DFT results

Crystal	Case	Method	Remark	Result
α-cristobalite SiO₂(101) surface with 4.9 single silanol groups per nm²	N atom (in C5H15N2Si; bonded to 2 C and Si; accepting an H bond from O) of the adsorbed product of the step O-H* + SiMe2(NMe2)2 → O-SiMe(NMe2)2* + CH4, θ = 0.61 nm⁻²	PBEsol ΔSCF on r2SCAN+rVV10 geometries	its lab check passed, but had no case like this; the product may have lower forms	core-level N 1s binding energy (from the vacuum level of the adsorbate-free surface, calibrated to one measured line) 404.59 eV
clean C54-TiSi₂(001)	N atom (bonded to 2 Si and 2 Ti of the surface) of adsorbed atomic N, θ = 0.64 nm⁻²	RPBE ΔSCF on r2SCAN+rVV10 geometries	its lab check passed, but had no case like this; the thin slab distorts; the surface is metastable, as it has a lower form	core-level N 1s binding energy (from the Fermi level, calibrated to one measured line) 396.75 eV
gaseous tris(N,N'-diisopropylformamidinato)indium (In(iPr-fmd)3)	N atom (bonded to 2 C and In; one of 6 alike), molecule in vacuo	RPBE ΔSCF on r2SCAN+rVV10 geometries	its lab check passed, but lacked some of these elements	core-level N 1s binding energy (from the vacuum level, calibrated to one measured line) 402.61 eV; core-level N 1s binding-energy shift (relative to N bonded to 3 H in gaseous NH3) -2.91 eV
β-Si3N4(0001) with 6.0 NH2 and 6.0 NH per nm²	surface N atom (bonded to 2 Si, and to Hf of the adsorbate; 1.5 Å below the adsorbate-free surface's top heavy atom) beside the adsorbed product of the step N-H* + N-Hf(NH2)3* → (N)2Hf(NH2)2* + NH3 (earlier: HfCl4 binds at N-H and loses Cl as HCl, then NH3 replaces the grafted group's Cl with NH2, releasing HCl (three times)), coverage 0.67 per nm²	PBEsol ΔSCF on r2SCAN+rVV10 geometries	its lab check passed, but had no case like this; the product may have lower forms	core-level N 1s binding energy (from the vacuum level of the adsorbate-free surface, calibrated to one measured line) 399.80 eV; core-level N 1s binding-energy shift (relative to the substrate's own line) -0.76 eV
AlN(101̄0) surface with every topmost Al capped by one NH₂ and every topmost N by one H	surface N atom (bonded to H and Al, and to Hf of the adsorbate; accepting an H bond from N; level with the adsorbate-free surface's top heavy atom) beside the adsorbed product of the step N-H* + Hf(NMe2)4 → N-Hf(NMe2)3* + HNMe2, θ = 1.08 nm⁻²	r2SCAN ΔSCF on r2SCAN+rVV10 geometries	its lab check passed, but had no case like this; the product may have lower forms	core-level N 1s binding energy (from the vacuum level of the adsorbate-free surface, calibrated to one measured line) 400.11 eV; core-level N 1s binding-energy shift (relative to the substrate's own line) -0.76 eV; initial-state part of the N 1s shift (relative to the substrate's own line) -0.89 eV; final-state (screening) part of the N 1s shift (relative to the substrate's own line) 0.13 eV
bare Si(100), with buckled dimers (p(2×2))	N atom (bonded to 2 H and N) of intact adsorbed N2H4, coverage 0.85 per nm²	r2SCAN ΔSCF on r2SCAN+rVV10 geometries	at best metastable, as a reacted form is lower; less sure, as electrons probably drifted into a level that the hole pulls down	core-level N 1s binding energy (from the vacuum level of the adsorbate-free surface, calibrated to one measured line) 405.42 eV
pristine α-Al₂O₃(0001)	N atom (bonded to 2 H and N) of intact adsorbed N2H4, θ = 0.73 nm⁻²	r2SCAN ΔSCF on r2SCAN+rVV10 geometries	-	core-level N 1s binding energy (from the vacuum level of the adsorbate-free surface, calibrated to one measured line) 405.86 eV
Ru(0001), with a quarter layer of O in hcp hollows (2×2)	N atom (bonded to 3 C, and to Ru of the surface; one of 2 alike) of intact adsorbed 1,3-dimethylimidazol-2-ylidene, coverage 0.99 per nm²	RPBE ΔSCF on r2SCAN+rVV10 geometries	its lab check passed, but had no case like this; a bond of the surface opens	core-level N 1s binding energy (from the Fermi level, calibrated to one measured line) 400.52 eV
clean amorphous InGaZnO₄ surface	N atom (bonded to 2 C and Ti, and to Zn of the surface) of intact adsorbed Ti(NMe2)4, θ = 0.86 nm⁻²	PBEsol ΔSCF on r2SCAN+rVV10 geometries	its lab check passed, but had no case like this; one small patch, and a learned potential made the glass; at best metastable, as a reacted form is lower	core-level N 1s binding energy (from the vacuum level of the adsorbate-free surface, calibrated to one measured line) 404.35 eV
gaseous 4-methylamino-3-penten-2-one (Hacnac)	N atom (bonded to H and 2 C; donating an H bond to O), molecule in vacuo	HSE06 ΔSCF on r2SCAN+rVV10 geometries	-	core-level N 1s binding energy (from the vacuum level, calibrated to one measured line) 405.05 eV; core-level N 1s binding-energy shift (relative to N bonded to 3 H in gaseous NH3) -0.47 eV
hydroxylated monoclinic HfO₂ (1̄11) facet with 2.3 terminal OH and 2.3 μ-OH groups per nm²	N atom (in C2H7N, which has no bond to the surface; bonded to H and 2 C; donating an H bond to O) of reacted Zr(NMe2)4 (split into C6H18N3Zr (on Hf and O) and C2H7N (with H from the slab, with no bond to the surface)), θ = 0.76 nm⁻²	PBEsol ΔSCF on r2SCAN+rVV10 geometries	its lab check passed, but had no case like this; other products may be lower	core-level N 1s binding energy (from the vacuum level of the adsorbate-free surface, calibrated to one measured line) 403.84 eV
bare TiN(100)	N atom (bonded to 2 C and Zr) of intact adsorbed Zr(NMe2)4, coverage 0.86 per nm²	RPBE ΔSCF on r2SCAN+rVV10 geometries	its lab check passed, but had no case like this; the hole is probably overscreened in this small cell; a charge-transfer final state, so the main line may lie higher	core-level N 1s binding energy (from the Fermi level, calibrated to one measured line) 398.61 eV; core-level N 1s binding-energy shift (relative to the substrate's own line) 1.39 eV
bare GaAs(110)	N atom (bonded to 2 C and Si, and to Ga of the surface) of intact adsorbed SiMe3(NMe2), coverage 0.74 per nm²	HSE06 ΔSCF on r2SCAN+rVV10 geometries	its lab check passed, but had no case like this	core-level N 1s binding energy (from the vacuum level of the adsorbate-free surface, calibrated to one measured line) 404.48 eV
Mo(110)-(2×1) with 0.5 ML of O in threefold hollow sites	N atom (bonded to O, and to 3 Mo of the surface) of intact adsorbed NO, θ = 0.89 nm⁻²	RPBE ΔSCF on r2SCAN+rVV10 geometries	a bond of the surface opens	core-level N 1s binding energy (from the Fermi level, calibrated to one measured line) 398.30 eV
amorphous ZrO2 between TiN(001) electrodes with 5.2 more O per nm²	N atom (bonded to 6 Ti at 2.11 to 2.23 Å; 2.2 Å into the electrode from the electrode's outer plane) in a stack	PBEsol ΔSCF on r2SCAN geometries	atoms' shifts narrowly missed their lab check; one small model of the interface	core-level N 1s binding energy (from the Fermi level, calibrated to one measured line) 397.17 eV; core-level N 1s binding-energy shift (relative to the mean line inside the electrode) -0.32 eV; initial-state part of the N 1s shift (relative to the mean line inside the electrode) -0.26 eV; final-state (screening) part of the N 1s shift (relative to the mean line inside the electrode) -0.06 eV
partially F-terminated GaN(0001) (three F to every four top Ga atoms)	surface N atom (bonded to 4 Ga; 2.3 Å below the surface's top heavy atom; one of 7 alike)	HSE06 ΔSCF on r2SCAN+rVV10 geometries	its lab check passed, but had no case like this; the slab has an unscreened polarization field	core-level N 1s binding energy (from the vacuum level, calibrated to one measured line) 404.35 eV
clean Al(111) surface	N atom (bonded to 2 C and Hf, and to Al of the surface; one of 2 alike) of intact adsorbed Hf(NMe2)4, θ = 0.91 nm⁻²	RPBE ΔSCF on r2SCAN+rVV10 geometries	its lab check passed, but had no case like this	core-level N 1s binding energy (from the Fermi level, calibrated to one measured line) 398.74 eV
bare cubic TaN(100), distorted	surface N atom (bonded to 3 Ta, and to Hf of the adsorbate; 0.7 Å above the adsorbate-free surface's top heavy atom) beside intact adsorbed HfCp(NMe2)3, coverage 0.65 per nm²	RPBE ΔSCF on r2SCAN+rVV10 geometries	its lab check passed, but had no case like this; the thin slab distorts; the surface is metastable, as it has a lower form; the slab is probably too thin, so it may be 0.4 eV off; a bond of the surface opens	core-level N 1s binding energy (from the Fermi level, calibrated to one measured line) 396.66 eV; core-level N 1s binding-energy shift (relative to the substrate's own line) -1.79 eV
RuAl(110) (clean surface)	N atom (bonded to 2 Ru and Al of the surface) of reacted NO (split into N (on Al and Ru) and O (on Al and Ru)), θ = 1.00 nm⁻²	r2SCAN ΔSCF on r2SCAN+rVV10 geometries	its lab check passed, but had no case like this; other products may be lower	core-level N 1s binding energy (from the Fermi level, calibrated to one measured line) 396.87 eV
4H-SiC/SiO₂ heterostructure formed on the polar faces (model no. 4)	added N atom (bonded to 3 C at 1.56 to 1.57 Å; 0.9 Å into the 4H-SiC from the interface at the Si face (0001) of 4H-SiC) at a C dangling bond (backed by three C, a C on a Si site of the top layer) with N in place of the C (charge 0; 0.9 Å into the 4H-SiC from the interface at the Si face (0001) of 4H-SiC) in a stack	r2SCAN ΔSCF on HSE06 geometries	atoms' shifts narrowly missed their lab check; one small model of the interface	core-level N 1s binding energy (from the valence band maximum of 4H-SiC, calibrated to one measured line) 397.96 eV
clean Ir(111) surface	N atom (in H3N2; bonded to H and N, and to 2 Ir of the surface) of the adsorbed product of the step N2H4 → NHNH2* + H* (N2H4 dissociates at a bond to H), θ = 0.98 nm⁻²	RPBE ΔSCF on r2SCAN+rVV10 geometries	the product may have lower forms	core-level N 1s binding energy (from the Fermi level, calibrated to one measured line) 399.70 eV
clean Rh(111) surface	N atom (bonded to 2 C and Si, and to Rh of the surface; one of 2 alike) of intact adsorbed SiMe2(NMe2)2, θ = 1.01 nm⁻²	r2SCAN ΔSCF on r2SCAN+rVV10 geometries	its lab check passed, but had no case like this	core-level N 1s binding energy (from the Fermi level, calibrated to one measured line) 399.65 eV
amorphous SiO₂ capacitor with TaN(001) electrodes and 4.0 excess O atoms per nm²	N atom (bonded to 5 Ta at 2.14 to 2.30 Å; in the electrode's outer plane) in a stack	r2SCAN ΔSCF	atoms' shifts narrowly missed their lab check; one small model of the interface	core-level N 1s binding energy (from the Fermi level, calibrated to one measured line) 397.41 eV; core-level N 1s binding-energy shift (relative to the mean line inside the electrode) -0.63 eV
monoclinic ZrO₂(1̄11) hydroxylated to 4.5 bridged OH groups/nm²	N atom (bonded to 2 C and Si, and to Zr of the surface; one of 2 alike) of intact adsorbed SiMe2(NMe2)2, θ = 0.75 nm⁻²	r2SCAN ΔSCF on r2SCAN+rVV10 geometries	its lab check passed, but had no case like this; a bond of the surface opens	core-level N 1s binding energy (from the vacuum level of the adsorbate-free surface, calibrated to one measured line) 403.88 eV
bare Pnma-NiSi(010) (shortest cell edge along b)	N atom (bonded to N and O, and to Si of the surface) of intact adsorbed N2O, θ = 0.89 nm⁻²	r2SCAN ΔSCF on r2SCAN+rVV10 geometries	its lab check passed, but had no case like this; the thin slab distorts; the surface is metastable, as it has a lower form; at best metastable, as a reacted form is lower; a bond of the surface opens	core-level N 1s binding energy (from the Fermi level, calibrated to one measured line) 399.59 eV
gaseous isocyanic acid (HNCO)	N atom (bonded to H and C), molecule in vacuo	HSE06 ΔSCF on r2SCAN+rVV10 geometries	-	core-level N 1s binding energy (from the vacuum level, calibrated to one measured line) 406.45 eV; core-level N 1s binding-energy shift (relative to N bonded to 3 H in gaseous NH3) 0.93 eV
bare W(110)	N atom (bonded to C and N, and to W of the surface) of intact adsorbed 1,2,4-triazole, coverage 0.88 per nm²	RPBE ΔSCF on r2SCAN+rVV10 geometries	its lab check passed, but had no case like this	core-level N 1s binding energy (from the Fermi level, calibrated to one measured line) 398.76 eV
amorphous HfO₂ capacitor with TiN(001) electrodes and 5.2 excess O atoms per nm²	added N atom (bonded to 1 Ti at 1.74 Å and 2 Hf at 2.14 to 2.75 Å; 2.1 Å into the amorphous HfO2 from the electrode's outer plane) at N on O's site (2.1 Å into the amorphous HfO2 from the electrode's outer plane) in a stack	r2SCAN ΔSCF	atoms' shifts narrowly missed their lab check; one small model of the interface; the stack has a lower, rebuilt form	core-level N 1s binding energy (from the Fermi level, calibrated to one measured line) 395.08 eV; core-level N 1s binding-energy shift (relative to the mean line inside the electrode without the defect) -2.21 eV